First-principles data

## Fr2Li2CoO4 (space group P-1)
r2SCAN+U results
mean Bader charge on francium atoms: 0.84 e
mean Bader charge on lithium atoms: 0.89 e
mean Bader charge on cobalt atoms: 1.67 e
mean Bader charge on oxygen atoms: -1.28 e

## Pd2CuSi4 (space group R-3m)
r2SCAN meta-GGA results
width of the hyperbolic frequency range: 0.00 eV
average interband ε₂ between 800 and 2500 nm: 34

## Y6Si2AsTe3 (space group C2/m)
r2SCAN+rVV10 results
Y-4d N(E_F) per eV per Y atom: 0.32
Si-3p N(E_F) per eV per Si atom: 0.077
As-4s N(E_F) per eV per As atom: 0.001
As-4p N(E_F) per eV per As atom: 0.042
Te-5s N(E_F) per eV per Te atom: 0.001
Te-5p N(E_F) per eV per Te atom: 0.048

## CeNiGe (space group P63/mmc)
r2SCAN meta-GGA results
modulus of elasticity in shear: 38.1 GPa
elastic modulus: 101 GPa
Poisson's coefficient ν: 0.33
D_calc: 7.84 g/cc
bulk modulus: 91.4 GPa
universal elastic anisotropy index: 0.35

## Sr3Ga2HfO8 (space group P-3m1)
HSE06 hybrid DFT results
calculated E_g^dir: 5.16 eV
calculated band-gap energy (incl. SOC): 5.13 eV
calculated spin-orbit-corrected direct band-gap energy: 5.14 eV

## Ca2Rh4SbAs3 (space group P-4m2)
r2SCAN meta-GGA results
lightness (L*): 75
a* (CIELAB colour): 2
color parameter b*: 10
C*: 10

## LaRhAs (space group P63/mmc)
r2SCAN meta-GGA results
mean La Bader volume: 21.4 Å^3
mean Rh Bader volume: 22.2 Å^3
mean As Bader volume: 22.5 Å^3

## V3WRh6 (space group P21/m)
r2SCAN meta-GGA results
net magnetic moment μ: 0.00 Bohr magnetons per atom

## NaAcTe2 (space group R-3m)
r2SCAN+rVV10 results
m_e* (DOS): 1.1 m_0
300 K effective density of conduction-band states N_C: 3e+19 cm⁻³
energy separation to the next conduction band: 1.91 eV
hole mass: 0.96 m_0
density of states effective mass of holes: 2.3 m_0
effective DOS N_v (T = 300 K): 8.8e+19 cm⁻³

## CaY2Ir2 (space group P4/mbm)
r2SCAN meta-GGA results
remark: metallic, and in good metals electrons carry most of the heat
bulk-to-shear modulus ratio: 3.19
speed of longitudinal sound waves: 3.88 km s⁻¹
transverse elastic wave velocity v_t: 1.82 km s⁻¹
average sound velocity: 2.05 km s⁻¹
Debye temp.: 216 K
glass limit of κ_lat: 0.52 W m⁻¹ K⁻¹

## Pt2Cu2ZnGa2 (space group C2/m)
r2SCAN meta-GGA results
mean Bader charge on platinum atoms: -0.91 e
mean Bader charge on copper atoms: 0.09 e
mean Bader charge on zinc atoms: 0.57 e
mean Bader charge on gallium atoms: 0.54 e

## TlCd3Cl7 (space group C2/m)
HSE06 hybrid DFT results
calculated bandgap energy: 3.82 eV